First-principles data

Task: estimate the RPBE result for lattice diffusion of Rh in Rh (remark: the same calculation in r2SCAN missed its lab check).
Answer: energy of formation of a Rh vacancy 1.70 eV and E^f_SIA (Rh) 5.99 eV